At the PBEsol level, Mg2BaP2O8 [P-3, No. 147] (biaxially strained by -2% in the (0001) plane) shows a calculated minimum direct band gap of 4.984 eV. At the PET-OMat-S (machine-learned potential) level, CaSrBa2Li4P4 [C2/m, No. 12] (uniaxial strain ∥ [100]: +0.75%) shows a cell volume per atom of 23 Å^3/atom.